DFT results

- MgGeO₂ (space group Cmc2₁, No. 36), ε_[010] = -0.75%, uniaxial: rev-vdW-DF2 directionally averaged hole effective mass (harmonic mean) 0.963 m_e, strain energy Es 0.228 meV per atom, σ (uniaxial, tension positive) -0.622 GPa
- NaLiTa₂O₆ (space group Fm-3m, No. 225), at a pressure of 2.5 GPa: PET-OMat-S (machine-learned potential) (remark: without LO-TO splitting) highest phonon wavenumber at q = 0 (without LO–TO splitting) 986 1/cm
- hcp silver (space group P6₃/mmc, No. 194), biaxially strained by +3% in the (0001) plane: r²SCAN (remark: without LO-TO splitting) highest phonon wavenumber at q = 0 (without LO–TO splitting) 167 1/cm
- Pb₁₁Bi (space group Pmm2, No. 25), ε_[001] = +1.6%, uniaxial: SCAN (remark: doubtful: the k-mesh, or the interpolation on it, may be too coarse) strain energy Es 1.338 meV per atom, σ (uniaxial, tension positive) 0.836 GPa
- Co₃Te₄ (space group Fd-3m, No. 227): r²SCAN maximum spin magnetic moment on a single atom 1.397 Bohr magnetons
- H₂HgSnO₄ (space group Pmc2₁, No. 26): r²SCAN (remark: doubtful) calculated electronic band gap 0.7 eV
- MnSiSb₂ (space group P3m1, No. 156), +3% (0001) biaxial strain, out-of-plane dimension fixed: r²SCAN magnetization M 1.0 μ_B/atom
- titanium diselenide, 2D form, isotropic in-plane strain of -1.2%: PBE density of states within about 0.2 eV of the Fermi energy 0.325 states/eV per atom, strain energy Es 2.708 meV per atom, avg. in-plane σ2D (tension > 0) -0.953 N/m
- MnSnO3 (space group R-3), on the lattice of MnGeO3: PBE maximum spin magnetic moment on a single atom 4.688 Bohr magnetons
- Ti₂HgN₂ (space group P4mm, No. 99), at a pressure of 10 GPa: PBE density of states within about 0.2 eV of the Fermi energy 0.425 states/eV per atom
- La₂TiRuO₆ (space group P4/mmm, No. 123): LDA density 7.392 g/cc, average distance from each atom to its closest neighbor 2.076 Å, lattice constant a 3.916 Å, lattice parameter c 7.659 Å, average Ru-site bond length (6 nearest neighbors) 1.957 Å
- MgZnO2 (space group Pm), +1.5% shear strain between [001] and [010]: HSE06@PBE calculated electronic band gap 3.4 eV; vs lab value: Mg0.5Zn0.5O (alloy): band gap = 4.5 eV (film, metastable solid solution)
- HfZr2TiS8 (space group P-4m2): HSE06 calculated electronic band gap 1.2 eV
- Fe₂GaAs (space group P2₁, No. 4), biaxially strained by -2% in the (001) plane: optB88-vdW density of states within about 0.2 eV of the Fermi energy 0.982 states/eV per atom
- NbWO₄ (space group Cmmm, No. 65): PBE enthalpy of formation -2.2 eV per atom
- In2AsSb (space group P-4m2): PET-OMAD-S+D3(BJ) (machine-learned potential) V/N 30 Å3/atom